At the HSE06 on r²SCAN geometries level, an O atom (bonded to 3 Ga; 2.84 Å from the defect) at an O vacancy holding one H (charge -1; as H on metal; the missing O was bonded to 2 Ga and 1 Zn; nearest metals Ga at 1.9 Å, Zn at 2.5 Å, Ga at 2.9 Å, Ga at 3.1 Å and In at 3.6 Å) in InGaZnO₄ (amorphous) (remark: such values missed their lab check; a learned potential made the glass; metals trap two of the electrons, and in HSE06 such forms are almost never as stable as charge +1; includes a lasting rearrangement of the glass) shows a ¹⁷O quadrupole coupling constant (C_Q) of 4.80 MHz.